DFT results

Within optB88-vdW on rev-vdW-DF2 geometries, an ordered monolayer of the alcohol C18H38O (R-OH → RO* + H*, R = octadecyl, H* on a surface anion) on clean (-111) surface of monoclinic HfO₂ (Γ = 4.58 molecules nm⁻², 2/cell) (remark: this kind of calculation missed its lab check; such changes were mostly too negative; protons moved, so the layer isn't quite the equation's product) is found to have a change in work function on coating (the step in the vacuum level, with no band bending) of -1.83 eV.